formula  space group  case  theory  remark  result
Y4Rh3Au  P4/mmm  neutral Y-on-Rh antisite (site 2 of 2), 32-atom cell  optB88-vdW  -  density of states within about 0.4 eV of the Fermi energy 0.655 states/eV per atom
lanthanum cobalt carbide (LaCoC)  P4_2/mmc, No. 131  neutral V(La), 24-atom cell, from the pure elements  DFT (LDA)  doubtful: it includes the strain energy of another functional's geometry  formation energy 5.57 eV
lanthanum iron palladium oxide (La2FePdO6)  R-3, No. 148  neutral Fe(La), 30-atom cell  DFT-r2SCAN  not the ground state  average outward displacement of the defect's nearest neighbors -0.090 Å; max. displacement of host atoms 0.496 Å
Ca3TaNb3N8  R-3m  P substituting for N (3-fold site), 12.5% P  DFT-PBEsol  -  density of states within about 0.4 eV of the Fermi energy 0.274 states/eV per atom